When the reaction Ru(tmm)(CO)3 → Ru(tmm)(CO)2* + CO* (Ru(tmm)(CO)3 = tricarbonyl(trimethylenemethane)ruthenium) at a full inhibitor layer of butyl(dimethylamino)dimethylsilane (bound by SiMe2(nBu)(NMe2) → SiC8H20N* + ½ H2; 1.3 per nm²) on clean (111) surface of copper (1.48 nm² surface unit cell) is calculated with rev-vdW-DF2//r2SCAN+rVV10 (remark: not checked against measurements; the inhibitors move aside, over an unknown barrier), the reaction energy (from the separated reactants to the adsorbed products) is -0.49 eV.

When the reaction O-[C5H10F3Si]* + MoO2Cl2 → O-MoOCl2(O[C5H10F3Si])* at a full inhibitor layer of (dimethylamino)dimethyl(3,3,3-trifluoropropyl)silane (bound by SiMe2(C2H4CF3)(NMe2) + H* → SiC5H10F3* + C2H7N; 2.1 per nm²), less one molecule per cell, on OH-terminated amorphous SiO₂ (4.1 OH nm⁻²) (lateral cell area 1.45 nm², under 10 Pa of gas) is calculated with transition-state theory on HSE06-D3(BJ)//r2SCAN+rVV10 (remark: not checked against measurements; one patch of a glass that a learned potential made; the slab has a lower form; with estimated vibrations), the log10 of the rate constant of the reaction from the adsorbed state in s⁻¹ (400 °C) is -0.1.

We ran transition-state theory on optB88-vdW//r2SCAN+rVV10 on the reaction F* + Hf(MeCp)2Me(OMe) → OMe* + Hf(MeCp)2MeF (Hf(MeCp)2Me(OMe) = methoxo(methyl)bis(methylcyclopentadienyl)hafnium) on amorphous Si3N4 with 4.3 F and 4.3 NH per nm² (1.16 nm² cell, gas at 10 Pa) (remark: r2SCAN+rVV10 missed its lab check on sticking probabilities; a higher saddle may lie on the way; its edge-sharing tetrahedra may be unusually reactive; one patch of a glass that a learned potential made; the slab has a lower form) and found that its log10 of the rate constant of the reaction from the adsorbed state in s⁻¹ (250 °C) is -0.1.

When the reaction [C2H5S]* + Ru(EtCp)2 → EtCp* + [C2H5S]Ru(EtCp) (Ru(EtCp)2 = bis(ethylcyclopentadienyl)ruthenium) at a full inhibitor layer of diethyl disulfide (bound by Et2S2 → 2 C2H5S*; 2.8 per nm²), less one molecule per cell, on pristine TiN(100) (1.78 nm² surface unit cell) is calculated with rev-vdW-DF2//r2SCAN+rVV10 (remark: not checked against measurements; from a constrained structure, not a true saddle; the constraint may raise the top), the transition-state energy (relative to the separated reactants) is 2.02 eV and the activation barrier (from the adsorbed state) is 2.71 eV.

We ran r2SCAN+rVV10 on tricarbonyl(cycloheptatriene)molybdenum adsorbed on a full inhibitor layer of acetic acid (bound by AcOH → C2H3O* + O* + ½ H2; 3.9 per nm²) on clean (110) surface of molybdenum (1.54 nm² surface unit cell) and found that its shortest distance from the molecule's H to an inhibitor's O is 2.32 Å, its height of the precursor's Mo above the undisturbed layer's top heavy atom is 2.2 Å and its net Bader charge of the adsorbed molecule is -0.03 e.

We ran transition-state theory on HSE06-D3(BJ)//r2SCAN+rVV10 on H2 adsorbed on native W oxide modelled as amorphous WO₃ at an OH density of 4.1 nm⁻², after the reaction O-H* + MoCl₅ → O-MoCl₄* + HCl (1.46 nm² surface unit cell) (remark: not checked against measurements; one patch of a glass that a learned potential made; the precursor's own reaction is doubtful) and found that its log10 of the rate constant of molecular desorption in s⁻¹ (150 °C) is 11.8, its log10 of the rate constant of molecular desorption in s⁻¹ (250 °C) is 11.8, its log10 of the rate constant of molecular desorption in s⁻¹ (350 °C) is 11.7 and its log10 of the rate constant of molecular desorption in s⁻¹ (450 °C) is 11.6.

When tricarbonyl(trimethylenemethane)ruthenium adsorbed on a full inhibitor layer of diethyl disulfide (bound by Et2S2 → 2 C2H5S*; 2.5 per nm²) on clean (0001) surface of ruthenium (1.57 nm² surface unit cell) is calculated with rev-vdW-DF2//r2SCAN+rVV10 (remark: not checked against measurements), the molecular adsorption energy (negative if bound) is -0.35 eV.

When the reaction HfCl4 → HfCl3* + Cl* at a full inhibitor layer of 3-hexyne (bound by hexyne → C6H9* + ½ H2; 3.4 per nm²), less one molecule per cell, on bare W(110) (1.48 nm² cell, gas at 10 Pa) is calculated with transition-state theory on r2SCAN+rVV10 (remark: not checked against measurements; from a constrained structure, not a true saddle; the top may be a constrained point on the way into the layer; with estimated vibrations), the Arrhenius activation energy of the reaction from the adsorbed state (250 °C) is 0.10 eV and the log10 of the prefactor of the reaction from the adsorbed state in s⁻¹ (250 °C) is 11.6.

We ran rev-vdW-DF2//r2SCAN+rVV10 on the reaction O-H* + MoF6 → O-MoF5* + HF on aminated (001) surface of monoclinic HfO₂ with bridging NH₂ and OH densities of 3.8 and 3.8 nm⁻², respectively (1.06 nm² surface unit cell) (remark: r2SCAN+rVV10 missed its lab check on barriers; a lower path may exist; includes a surface proton's move; the slab has a lower form) and found that its activation barrier (from the adsorbed state) is 0.72 eV.

When the reaction [C4H9O3P]H* + MoCl5 → [C4H9O3P]MoCl4* + HCl at a full inhibitor layer of butylphosphonic acid (bound by BuPO3H2 + OH* → PC4H10O3* + H2O; 3.4 per nm²) on amorphous MoO₃ with 4.1 OH/nm² (model of the native oxide on Mo) (lateral cell area 1.46 nm², under 10 Pa of gas) is calculated with transition-state theory on r2SCAN+rVV10 (remark: not checked against measurements; from a constrained structure, not a true saddle; one patch of a glass that a learned potential made; the products lie above the transition state; with estimated vibrations), the Arrhenius activation energy of the reaction from the adsorbed state (400 °C) is 0.80 eV, the log10 of the rate constant of the reaction from the adsorbed state in s⁻¹ (400 °C) is 7.2 and the log10 of the reaction probability per collision (400 °C) is -4.5.

We ran transition-state theory on r2SCAN+rVV10 on tetrakis(ethylmethylamido)hafnium adsorbed on hydrogen-terminated silicon (110) surface with one H atom on each topmost Si (1.25 nm² surface unit cell) (remark: not checked against measurements; crowded by its periodic images) and found that its Arrhenius activation energy of molecular desorption (250 °C) is 0.62 eV, its log10 of the prefactor of molecular desorption in s⁻¹ (250 °C) is 18.9, its log10 of the rate constant of molecular desorption in s⁻¹ (150 °C) is 11.5 and its log10 of the rate constant of molecular desorption in s⁻¹ (250 °C) is 13.0.

When the reaction C4H9S* → C4H9* + S* at a full inhibitor layer of butanethiol (bound by BuSH → C4H9S* + H*; 3.6 per nm²) on bare CoSi2(111), ending in a Si-Co-Si trilayer (1.10 nm² cell) is calculated with transition-state theory on rev-vdW-DF2//r2SCAN+rVV10 (remark: r2SCAN+rVV10 missed its lab check on layers' densities and losses; the products may lie far above their lowest places; with estimated vibrations), the log10 of the reverse rate constant in s⁻¹ (250 °C) is -7.4.

When the reaction O-H* + Ru(EtCp)2 → O-Ru(EtCp)* + EtCpH (Ru(EtCp)2 = bis(ethylcyclopentadienyl)ruthenium) at a full inhibitor layer of butanethiol (bound by BuSH + OH* → C4H9S* + H2O; 5.5 per nm²), less one molecule per cell, on (0001)-oriented wurtzite ZnO with a hydroxyl-terminated surface carrying 5.6 bridged OH groups/nm² (1.44 nm² surface unit cell) is calculated with rev-vdW-DF2//r2SCAN+rVV10 (remark: not checked against measurements; from a constrained structure, not a true saddle; the polar slab has an unscreened field), the transition-state energy (relative to the separated reactants) is 4.38 eV, the activation barrier (from the adsorbed state) is 4.89 eV and the shift of the transition-state energy by the inhibitor (inhibited less uninhibited surface, each at its best site) is 3.36 eV.

We ran r2SCAN+rVV10 on HfCl4 adsorbed on a full inhibitor layer of butanethiol (bound by BuSH → C4H9S* + ½ H2; 7.0 per nm²), less one molecule per cell, on clean (111) surface of rhodium (0.99 nm² surface unit cell) (remark: not checked against measurements; r2SCAN+rVV10's magnetism here may be an artefact; the reference layer relaxed to a lower form) and found that its molecular adsorption energy (negative if bound) is -0.38 eV.

When the initial uptake of Mo(CO)6 with no inhibitor on Si(100)-(2×1), with one NH2 and one H on each dimer, and every NH2 on the same side of the row versus amorphous SiO2 with 4.1 OH per nm² (partial pressure of the precursor: 10 Pa) is calculated with transition-state theory on HSE06-D3(BJ)//r2SCAN+rVV10 (no better than guessing on published processes) (remark: r2SCAN+rVV10 missed its lab check on sticking probabilities; first steps on ideal surfaces, not a film's selectivity; one patch of a glass that a learned potential made; the slab has a lower form; this approach missed its lab check on selectivity), the log10 of the uptake rate on nitrided Si over that on SiO2 (150 °C) is -6.3, the log10 of the uptake rate on nitrided Si over that on SiO2 (250 °C) is -5.0 and the log10 of the uptake rate on nitrided Si over that on SiO2 (350 °C) is -4.2.

We ran rev-vdW-DF2//r2SCAN+rVV10 on the reaction O-H* + MoCl5 → O-MoCl4* + HCl at a full inhibitor layer of (dimethylamino)dimethyl(3,3,3-trifluoropropyl)silane (bound by SiMe2(C2H4CF3)(NMe2) + H* → SiC5H10F3* + C2H7N; 1.8 per nm²) on amorphous Al2O3 with 7.2 OH per nm² (1.11 nm² cell) (remark: not checked against measurements; one patch of a glass that a learned potential made; the slab has a lower form) and found that its reaction energy (from the separated reactants to the adsorbed products) is -0.40 eV and its reaction energy (from the separated reactants to the separated products) is -0.07 eV.